compound & symmetry & case & theory & remark & result \\
\hline
α-GeSe & - & point defect Zr$_{Ge}$ & HSE06 & a less sure level; less sure for a partly filled d or f shell & (+/0) charge transition level below the CBM 0.09 eV \\
zinc-blende SiGe & - & V$_{Si}$-O$_{i}$, ordered alloy, total magnetic moment 0 μB for q = 0 and 1 μB for q = -1 & r2SCAN & the same atoms are lower as another defect; such values missed their lab check & PL band width W(0 K) for electron capture by the 0 state 0.09 eV; luminescence band width at 0 K for capture of a hole by the defect with charge -1 0.07 eV \\
bare Mo(110) & - & N atom (bonded to H and 2 C, and to Mo of the surface) of intact adsorbed HNEtMe, coverage 0.89 per nm² & r²SCAN ΔSCF on r²SCAN+rVV10 geometries & its lab check passed, but had no case like this & N 1s binding energy (referenced to the Fermi level, calibrated to one measured line) 399.90 eV \\
Hf1 O4 Zr1 & Pc & point defect Sb$_{Hf}$, spin-polarized, total moment 1 μB at charge state 0 and 0 μB at charge state -1 & HISS & one charge is never the lowest (negative U); such values missed their lab check & E$_{em}$ for electron capture at q = 0 (vertical, if radiative) 1.63 eV; E$_{abs}$ for electron photoemission to the conduction band from q = -1 (vertical) 4.27 eV \\